compound  symmetry  system  method  remark  result
Mo  Im3̄m, #229  substrate-free layer, 0.67 nm thick, parallel to the (110) plane, 3 atomic layers, with 7.1 Cl atoms/nm² adsorbed in an ordered layer on the top face  PBEsol on rescaled r²SCAN geometries  not checked against measurements; the adsorbed atoms are so close that they probably repel and overlap  chlorine adsorption energy ΔE_ads per adatom (referenced to ½ Cl₂, negative if favorable, without zero-point correction) -2.80 eV
AlClF₂(ads) → AlClF(ads) + F(ads) on Al-terminated γ-TiAl(110)  -  -  harmonic transition-state theory on rev-vdW-DF2  this method missed its lab check on barriers  log10 of the forward rate constant in s⁻¹ at 200 °C 5.9; log10 of the forward rate constant in s⁻¹ at 300 °C 7.2; log10 of the forward rate constant in s⁻¹ at 400 °C 8.1; log10 of the reverse rate constant in s⁻¹ at 300 °C, per site at unit coverages 10.7; log10 of the probability of reaction per surface impingement from the gas at 300 °C 0.0
α-quartz SiO₂  -  Cuᵢ center, net spin 0 μB at charge +1 and 1 μB at charge 0  r2SCAN  one charge is never the lowest (negative U); such values missed their lab check  energy released on relaxing charge state +1 from the equilibrium geometry of charge state 0 to its own 2.81 eV
reaction 3 Ni(CH2CHCH2)2(g) + H2(g) + SiH4(g) → Ni3Si(s) + 6 CH3CHCH2(g)  -  -  CCSD(T) with measured sublimation enthalpies and rev-vdW-DF2's formation energy of the solid  -  reaction enthalpy at 298 K -6.30 eV
a regular Al-O bond near the interface of Al2O3 on GaN(0001)  -  1.6 Å into the amorphous Al2O3 from interface 1, the Ga face, (0001), of GaN against Al2O3, total charge 0, reaction: Al-O + H2O → Al-OH + H-O  r²SCAN+rVV10  one path at one site in one model; the bonds that change differ from those named; a higher saddle may be missing; more than one step, with one saddle converged; not checked against measurements  forward reaction barrier 1.10 eV; reverse energy barrier 0.58 eV
isolated system of one neutral hydrogen atom and one neutral antimony atom  -  lowest electronic state found, relative to the separate atoms  scalar-relativistic LDA  not checked against measurements  potential energy of interaction with the atoms 0.6 Å apart 70.10 eV; potential energy of interaction with the atoms 0.7 Å apart 42.71 eV; potential energy of interaction with the atoms 0.8 Å apart 26.11 eV; potential energy of interaction with the atoms 0.9 Å apart 15.47 eV; potential energy of interaction with the atoms 1 Å apart 8.511 eV; potential energy of interaction with the atoms 1.1 Å apart 3.963 eV
amorphous Ta2O5 with 4.7 OH per nm²  -  reaction O-Hf(NEtMe)3* + H2O → O-Hf(NEtMe)2(OH)* + HNEtMe (co-reactant's ligand exchange; following O-H* + Hf(NEtMe)4 → O-Hf(NEtMe)3* + HNEtMe; the grafted Hf is bonded to one O and one OH of the surface), 1.27 nm² cell  HSE06-D3(BJ)//r²SCAN+rVV10  not checked against measurements; one patch of a glass that a learned potential made  ΔE_ads before reaction (negative if bound) -0.84 eV; reaction energy ΔE, separated reactants → separated products -0.10 eV; best-site reaction energy including product desorption, from separated reactants to separated products (best of the sites found) -0.58 eV; E(adsorbed products) − E(separated reactants), before desorption -0.99 eV; desorption energy of the volatile product 0.89 eV
a-Si₃N₄ with 4.3 NH₂/nm² and 4.3 NH/nm²  -  reaction Mo(CO)6 → Mo(CO)5* + CO at a full inhibitor layer of hexafluoroacetylacetone (enol) (bound by Hhfac + NH2* → C5HO2F6* + NH3; 1.7 per nm²), less one molecule per cell,, 1.16 nm² cell, gas at 10 Pa  transition-state theory on HSE06-D3(BJ)//r²SCAN+rVV10  not checked against measurements; its edge-sharing tetrahedra may be unusually reactive; one patch of a glass that a learned potential made; the slab has a lower form; with estimated vibrations  log10(k/s⁻¹) from the adsorbed state at 250 °C -2.6
vacuum-separated Hf₀.₅Zr₀.₅O₂ (111) slab containing 5 cation planes and constructed from the non-centrosymmetric orthorhombic structure (space group Pca2_1)  -  polar axis c, Hf and Zr in alternate planes, with 2 H2O taken up on each face per 45 Å² cell  r²SCAN+rVV10  not checked against measurements  average cation Bader charge in cation layer 1 (counted from the positive polar surface) 2.67 e; average cation Bader charge in cation layer 2 (counted from the positive polar surface) 2.67 e; average cation Bader charge in cation layer 3 (counted from the positive polar surface) 2.67 e; average cation Bader charge in cation layer 4 (counted from the positive polar surface) 2.68 e; average cation Bader charge in cation layer 5 (counted from the positive polar surface) 2.67 e
gas-phase dissociation BCl2(NHtBu)⁻ → BCl2⁻ + NHtBu  -  -  ωB97M-V//ωB97X-D3(BJ)  not checked against measurements; the ion is at best metastable; a dipole-bound anion wouldn't show in this basis  0 K dissociation energy 3.53 eV
gaseous SnH3Br  -  name: bromotrihydridotin  ωB97M-V//ωB97X-D3(BJ)  -  Br 4p character of the orbital vacated on vertical ionization 88 %; H 1s character of the orbital vacated on vertical ionization 10 %; RMS radius of the orbital vacated by vertical ionization 1.6 Å
gas-phase dissociation GaMe(O2CH) → GaMe + O2CH  -  -  r²SCAN-D4//ωB97X-D3(BJ)  not checked against measurements  bond dissociation energy at 0 K 3.13 eV
an isolated pair of neutral Be and Mg atoms  -  lowest electronic state found, relative to the separate atoms  scalar-relativistic Hartree-Fock  not checked against measurements  potential energy of interaction with the atoms 1.2 Å apart 12.18 eV; potential energy of interaction with the atoms 1.3 Å apart 9.590 eV; potential energy of interaction with the atoms 1.4 Å apart 7.606 eV; potential energy of interaction with the atoms 1.5 Å apart 6.077 eV; potential energy of interaction with the atoms 1.6 Å apart 4.833 eV; potential energy of interaction with the atoms 1.8 Å apart 2.758 eV
amorphous InGaZnO_x (In/Ga/Zn molar ratio 1/3/6)  -  In atom (bonded to 6 O; 2.68 Å from the defect) at interstitial H (charge -1; as a hydroxyl; nearest metals Zn at 2.4 Å, Zn at 2.7 Å, In at 2.7 Å, In at 2.7 Å and In at 2.8 Å)  HSE06 on r²SCAN geometries  such values missed their lab check, which had only other elements; a learned potential made the glass; metals trap two of the electrons, and in HSE06 such forms are almost never as stable as charge +1; includes a lasting rearrangement of the glass  ¹¹⁵In C_Q -350 MHz
non-crystalline Ga-Zn oxide of metal composition Ga:Zn = 1:2  -  Ga atom (neighbours O at 1.83, 1.91 and 1.93 Å; nearest metal Ga at 3.02 Å; 2.03 Å from the defect) with the most spin in its sphere at an O vacancy holding one H (charge 0; as H on metal; the missing O was bonded to 1 Ga and 3 Zn; nearest metals Ga at 2.0 Å, Zn at 2.0 Å, Zn at 2.3 Å, Zn at 2.6 Å and Ga at 3.5 Å)  r2SCAN  a learned potential made the glass; this form is never the stable one in HSE06  integrated s spin density within the atom's PAW sphere 0.159 electrons; p contribution to the atom's net spin in its projector augmented-wave (PAW) sphere 0.113 electrons; d-projected spin population within the atomic PAW sphere 0.004 electrons
aqueous half-reaction [Fe(C2H9N2)(OH)(H2O)4]³⁺ + e⁻ ⇌ [Fe(C2H8N2)(H2O)4]²⁺ + H2O  -  ligand, in any protonation state: ethylenediamine  LC-ωPBE-D3(BJ)/SMD//B3LYP-D4 with no outer waters and a literature proton hydration energy  the same calculation in ωB97M-V/SMD missed its lab check; the method's mean absolute error on like measurements is 0.44 V  standard-state reduction potential referenced to SHE 1.43 V
α-Al₂O₃  -  Hᵢ–Mg_Al, charge -1, spin 1/2, about C3 symmetry, nucleus: O with 3 Al at 1.82 to 1.91 Å and 1 Mg at 1.99 Å, 2.1 Å from the atom with the most spin, mean of 3 alike  r²SCAN on HSE06 geometries  this charge is never the stable one  local spin population from Voronoi analysis 0.045 electrons
Si(100)-(2×1) with the dangling bond of every dimer atom saturated by one H  -  O atom (in CH3O2; bonded to C, and to Si of the surface) of reacted HCOOH (turned into CH3O2 (with H from the slab, on Si)), coverage 0.85 per nm²  r²SCAN+rVV10  other products may be lower  bond length d(O-C) 1.41 Å; O(adsorbate)-Si(surface) bond distance 1.67 Å; vertical offset Δz from the highest non-H atom of the pre-adsorption surface 1.5 Å
polar orthorhombic ZrO₂ (space group 29) with cation-site Al at 6.25% and compensating O vacancies on 1.56% of the O sublattice  -  clamped to the polar phase's (111) plane at -1% biaxial strain, in its own lowest orientation, one quasi-random Zr30Al2O63 cell  HSE06 on r²SCAN+rVV10 geometries  not checked against measurements; the polar phase is strongly distorted; the best-oriented polar phase is strongly distorted  HOMO energy relative to the polar Pca2_1 film, anion-aligned 0.00 eV; E_CBM − E_CBM(polar Pca21 film), aligned at the anions 0.00 eV
dissociation of adsorbed CH₃O into adsorbed HCHO and an adsorbed H atom on Ni-terminated δ-Ni₂Si(100) (axes b < a < c)  -  -  harmonic transition-state theory on r²SCAN+rVV10//rev-vdW-DF2  the same calculation in rev-vdW-DF2 missed its lab check on barriers  log10 of the forward rate constant in s⁻¹ at 200 °C 3.5; log10 of the forward rate constant in s⁻¹ at 300 °C 5.1; log10 of the forward rate constant in s⁻¹ at 400 °C 6.3; log10 of the reverse rate constant in s⁻¹ at 300 °C, per site at unit coverages 9.7
forward reaction of the aqueous equilibrium HF + [Si(O)(OH)₂(OSiH₃)]⁻ ⇌ SiH₃(OH) + [Si(O)F(OH)₂]⁻  -  undissociated molecules at 1 mol/L in pure water, no explicit solvent  r²SCAN-D4/SMD//B3LYP-D4  checked against only a few measurements; the continuum hydrates HF too weakly; continuum solvation is poor at so high a charge  free-energy change ΔG from reactants to products at 25 °C -44.6 kJ/mol
gas-phase reaction LaF3 → LaF2 + F  -  -  PBE0-D3(BJ)  not checked against measurements  DH_298 (bond dissociation enthalpy) 635.7 kJ/mol; ΔS(298 K, 1 bar) for the reaction 130 J/(mol K)
O vacancy near the interface of SiO₂ on both polar faces of 4H-SiC  -  3.4 Å into the amorphous SiO2 from interface 1, the Si face, (0001), of 4H-SiC against SiO2, at a site bonded to 2 Si  HSE06  one site in one model; this method missed its lab check  isotropic Si-29 hyperfine coupling constant of the atom with the largest spin density, charge state +1 -1115.5 MHz
clean (101̄0) facet of Ru  -  (dimethylamino)trimethylsilane adsorbed, 0.92 nm² cell, gas at 10 Pa  transition-state theory on r²SCAN+rVV10  r2SCAN+rVV10's magnetism here may be an artefact  log10(θ) at adsorption-desorption equilibrium for the intact molecule, 250 °C, reactions ignored 0.0
amorphous InGaZnO_x (In/Ga/Zn molar ratio 2/2/1)  -  O atom (bonded to 3 Ga; 2.38 Å from the defect) at interstitial H (charge +1; as a hydroxyl; nearest metals Ga at 2.3 Å, Zn at 2.6 Å, Ga at 2.9 Å, In at 3.1 Å and Ga at 3.2 Å)  r2SCAN  not checked against measurements; a learned potential made the glass; includes a lasting rearrangement of the glass; without the cell's charged background, about 0.2 eV higher per unit of positive charge; with the core hole its sign may differ  O 1s XPS binding energy shift (initial-state approximation) referenced to the mean of all O sites in the defect-free film 0.58 eV; O 1s BE shift (initial state only, same atom, defective minus pristine) 0.02 eV
gaseous SnOI⁻  -  singlet, anion of: iodooxotin  ωB97X-D3(BJ)  -  ω_1 (harmonic, 3 modes in ascending order) 114 1/cm; ω_2 (harmonic, 3 modes in ascending order) 165 1/cm; ω_3 (harmonic, 3 modes in ascending order) 814 1/cm
Co adatom on a freestanding 2H-WS₂ monolayer  -  -  r²SCAN+rVV10  such values missed their lab check  (1+/0) defect level above the top of the valence band 0.87 eV; (1+/0) defect level below the bottom of the conduction band 1.10 eV; CTL (+1/0) w.r.t. vacuum -5.08 eV; (0/1−) defect level above the top of the valence band 1.81 eV; (0/1−) defect level below the bottom of the conduction band 0.17 eV; CTL (0/-1) w.r.t. vacuum -4.15 eV
amorphous form of InGaZnO₄  -  Zn atom (bonded to 5 O; to 4 O without the defect; 2.75 Å from the defect) at interstitial H (charge +1; as a hydroxyl; nearest metals In at 2.5 Å, Ga at 2.6 Å, Ga at 2.7 Å, Zn at 2.7 Å and In at 3.0 Å)  r2SCAN  not checked against measurements; a learned potential made the glass; without the cell's charged background, about 0.2 eV higher per unit of positive charge; with the core hole its sign may differ  Zn 1s XPS binding energy shift (initial-state approximation) referenced to the mean of all Zn sites in the defect-free film -0.24 eV; Zn 1s BE shift (initial state only, same atom, defective minus pristine) 0.29 eV
near-interfacial V_O in an amorphous HfO₂/InGa₃Zn₂O₈ bilayer, both layers amorphous  -  1.4 Å into the amorphous InGa3Zn2O8 from interface 1, at a site bonded to 2 Ga + 1 Hf  HSE06  one site in one model  total spin magnetization in charge state +1 1 Bohr magnetons; shortest Ga-Hf distance across the vacancy in charge state +1 3.76 Å; largest Hirshfeld atomic magnetic moment, on Ga, in charge state +1 0.25 Bohr magnetons
H₂O adsorbate on Si-terminated RhSi(011) with the MnP structure (lattice axes b < a < c)  -  -  r²SCAN+rVV10//rev-vdW-DF2  the same calculation in rev-vdW-DF2 missed its lab check  Ead (negative = bound) -0.77 eV
the gas-phase reaction Rh(acnac)3 + NH3 → Rh(NH2)(acnac)2 + Hacnac  -  acnac: 4-methylamino-3-penten-2-onato  PBE0-D3(BJ)  not checked against measurements; the saddle lies below the separated products; the barrier from the reactants' complex may be much higher  enthalpy of activation at 298 K (one step, relative to separated reactants) 46.4 kJ/mol; Eyring activation entropy of one step at 298 K and 1 bar, with separated reactants as reference -146 J/(mol K)
gaseous YH2(OH)  -  name: dihydrido(hydroxo)yttrium  ωB97M-V without VV10//ωB97X-D3(BJ)  -  μ 2.34 D